Calculated properties

crystal & symmetry & system & theory & result \\
\hline
Y2Pb & P4/nmm & - & LDA & calculated band gap 0.00 eV \\
V2IrNi2Si4 & P3m1 & under uniaxial strain of -1% in the [0001] direction & rMS-RPBEl & DOS near EF (about ±0.2 eV) 0.442 states/eV per atom; spin polarisation of the electronic states near the Fermi level 21.51 %; highest spin magnetic moment among all atomic sites 0.793 μB \\